Computed values

Calculations on Cs3BC7 (#20) with r²SCAN+rVV10 yield a cell volume per atom of 31.6 Å³ per atom.